Calculated properties

Calculations on a surface Si atom (bonded to 3 Co and 3 Si, and to Cl of the adsorbate; 0.1 Å below the adsorbate-free surface's top heavy atom) beside reacted GeCl4 (split into Cl3Ge (on Co and Si) and Cl (on Co and Si)) on clean CoSi$_2$(111) surface with Si–Co–Si trilayer termination (coverage 0.91 per nm²) with r2SCAN+rVV10 (remark: other products may be lower) yield a shortest bond length Si-Co of 2.21 Å, a longest bond length Si-Co of 2.33 Å, a shortest bond length Si-Si of 2.54 Å, a longest bond length Si-Si of 2.57 Å and a bond length Si-Cl (to the adsorbate) of 2.15 Å.